Computed values

[r2SCAN meta-GGA] Ca2Ag17 (space group R-3m), (10-10) surface: work function = 3.83 eV